Calculated properties

At the RPBE//r2SCAN+rVV10 level, the reaction Al(C2H5)2* + F* → Al vacancy + AlF(C2H5)2(g) at a top Al atom (originally bonded to 5 F) on (11-20) facet of α-AlF3 (1.39 nm² cell) (remark: not checked against measurements; a state may be metastable) shows a desorption energy of the etch product of 0.49 eV. According to PBE0-D3(BJ)//ωB97X-D3(BJ), the protolytic ligand substitution of Ga(C2H5)3(g) with CH3C(O)OH(g) that produces Ga(CH3C(O)O)(C2H5)2(g) and releases C2H6(g) has a reaction enthalpy at 298 K of -163.0 kJ/mol. At the DFT-r2SCAN level, germanium on the indium sublattice at the In-core 30° Shockley partial dislocation in InP (indium monophosphide) (F-43m) (Burgers vector 1/6⟨112⟩, line along ⟨110⟩, glide plane (111), core structure: glide set, with its core atoms paired along the line, one defect per 16.7 Å of line) (remark: this method missed its lab check in Si; includes the potential of a charged line, which depends on the cell) shows a binding energy to the dislocation (positive if they attract, Fermi level 0.56 eV above the valence band) of 0.93 eV and a binding energy to the dislocation (positive if they attract, Fermi level 1.01 eV above the valence band) of 0.93 eV. According to rev-vdW-DF2, the elementary step SiCl4* → SiCl3* + Cl* on CoSi(100) (Co/Si termination) precovered with 1.9 cyclopentadienyl (Cp) per nm² (1.56 nm² cell) (remark: this method missed its lab check on clean surfaces' barriers; DFT didn't follow the whole path) has an activation barrier from the adsorbed reactant of 0.36 eV. At the PBE0-D4//rev-vdW-DF2 level, the sublimation Ga2(C4H7O3)2(Me)4(s) → Ga2(C4H7O3)2(Me)4(g) (C4H7O3 has SMILES COC(=O)C(C)[O-]) (molecular crystal, space group P21, 2 formula units per primitive cell) (remark: the same calculation in rev-vdW-DF2 missed its lab check on differences between like compounds) shows a static sublimation energy (no vibrations) of 110.9 kJ/mol, a sublimation enthalpy at 298 K of 106.2 kJ/mol and a D4 dispersion part of the static sublimation energy of 118.1 kJ/mol. According to DFT-r2SCAN, an O atom (of a hydroxyl; neighbours In at 2.19 Å (which has 5 O), In at 2.27 Å (6 O), In at 2.29 Å (6 O); H at 0.987 Å; 0.99 Å from the defect) at interstitial H (charge +1; as a hydroxyl; nearest metals In at 2.6 Å, In at 2.7 Å, In at 2.8 Å, Zn at 3.0 Å and In at 3.1 Å) in amorphous InZnO_x (In/Zn = 1/1) (remark: such values missed their lab check; a learned potential made the glass) has a quadrupole coupling C_Q of ¹⁷O of -5.19 MHz and a field-gradient asymmetry η of 0.43. According to r2SCAN on HSE06 geometries, the C_B–C_B pair in h-boron nitride (at the measured lattice, charge +1, spin 1/2, about C2v symmetry, nucleus: N with 1 C at 1.39 Å and 2 B at 1.46 to 1.47 Å, 1.39 Å from the atom with the most spin, mean of 2 alike) has a quadrupole coupling eQVzz/h of ¹⁴N of 2.53 MHz and a net spin on the atom (in its Voronoi cell) of 0.051 electrons. At the PBEsol on r2SCAN geometries level, substitutional Sn on the Zr site in amorphous Cu50Zr50 (mean over sites) (remark: the same calculation in r2SCAN missed its lab check; a learned potential made the glass; only 1 site gave a value; sites were chosen for an easy hop of the host's atom) shows an activation energy of the vacancy hop relative to Zr's own (barrier difference less binding) of 0.25 eV. According to DFT-r2SCAN, BP:Si (F-43m, N_Si = 6.7×10²⁰ cm⁻³, 1.56% of P sites) (periodic array of neutral dopants, at the undoped r2SCAN lattice, site symmetry -43m) (remark: not checked against measurements) has a mean nearest-neighbor distance of Si of 2.009 Å, a displacement of Si from the lattice site of 0.00 Å and a mean nearest-neighbor distance of the replaced atom in the undoped host of 1.964 Å. At the DFT-r2SCAN level, one impact of a neutral 25 eV Ar atom on initially clean buckled-dimer Si(100)-p(2×2) with 8.5 F atoms added per nm² (incident along the normal, aimed at a point 0.1 Å from the highest Si atom, on a line that passes 0.78 Å from F 1.4 Å above the top and 0.10 Å from Si at the top, slab at 0 K, at the moment of the greatest force on the projectile) (remark: not checked against measurements; one trajectory, not a mean) shows a potential energy (relative to the slab at rest and the projectile far away) of 7.52 eV. At the DFT-r2SCAN level, an O atom (bonded to 4 Zn; 3.21 Å from the defect) at an O vacancy (charge +2; the missing O was bonded to 1 Ga and 2 Zn; nearest metals Zn at 2.4 Å, Ga at 2.4 Å, Zn at 3.0 Å, Zn at 3.2 Å and Zn at 3.5 Å) in amorphous GaZnO_x (Ga/Zn = 1/2) (remark: such values missed their lab check; a learned potential made the glass) shows a quadrupole coupling C_Q of ¹⁷O of 2.81 MHz and a field-gradient asymmetry η of 0.58. According to transition-state theory on HSE06-D3(BJ)//r2SCAN+rVV10 with a CCSD(T) cluster correction, the reaction O-Si(OEt)3* + N2H4 → O-Si(OEt)2(NHNH2)* + EtOH (co-reactant's ligand exchange; following O-H* + Si(OEt)4 → O-Si(OEt)3* + EtOH; the grafted Si is bonded to one O of the surface) on α-cristobalite SiO2(101) with 4.9 single silanols per nm² (1.63 nm² cell) (remark: r2SCAN+rVV10 missed its lab check on barriers; a higher saddle may lie on the way) has a log10 of the rate constant of crossing the barrier in s⁻¹ (from the adsorbed state, 300 °C) of -1.3 and a log10 of the rate constant of crossing the barrier in s⁻¹ (from the adsorbed state, 400 °C) of 0.6.